Computed values

Compound; Case; Functional; Remark; N 1s BE shift from N attached to 2 C and one Si in TMSDMA vapor, after addition of the adsorbate-free substrate's work function [eV]
adsorbate-free Al (111) facet; N atom (bonded to 2 C and Si, and to Al of the surface) of intact adsorbed SiMe3(NMe2), adsorbate coverage of 0.91 per nm²; RPBE ΔSCF on r2SCAN+rVV10 geometries; "not checked against measurements; the hole is probably overscreened in this small cell"; 0.36